At the rev-vdW-DF2 level, the transition state for diffusion of C into the stepped Mo(321) surface (C coverage 1.8 atoms/nm², between the most stable subsurface sites at depths of up to 2.15 Å and 2.15–4.3 Å) shows a maximum host-atom displacement of 0.43 Å and an elastic energy of the host crystal of 1.69 eV.
At the rev-vdW-DF2 level, interstitial H in the subsurface of Si-terminated CoSi2(111) (H areal density 2.0 nm⁻², energetically preferred site in the top 2.58 Å of the solid) shows a maximum host-atom displacement of 0.24 Å and an elastic energy of the host crystal of 0.22 eV.
According to rev-vdW-DF2, atomic Si on the Rh(100) surface (1.7 Si atoms/nm², most stable site) has a maximum host-atom displacement of 0.09 Å and an elastic energy of the host crystal of 0.13 eV.
At the rev-vdW-DF2 level, surface-bound atomic hydrogen on copper (100) (1.7 H/nm², most stable site) shows a maximum host-atom displacement of 0.06 Å and an elastic energy of the host crystal of 0.04 eV.
At the rev-vdW-DF2 level, the transition state for inward diffusion of B at Al3Sc(111) with mixed Al/Sc termination (B coverage 1.1 atoms/nm², between the most stable subsurface sites at depths of up to 2.15 Å and 2.15–4.3 Å) shows a maximum host-atom displacement of 0.53 Å and an elastic energy of the host crystal of 1.06 eV.
According to rev-vdW-DF2, atomic Cl on the stepped Ir(211) surface (1.4 Cl atoms/nm², most stable site) has a maximum host-atom displacement of 0.07 Å and an elastic energy of the host crystal of 0.08 eV.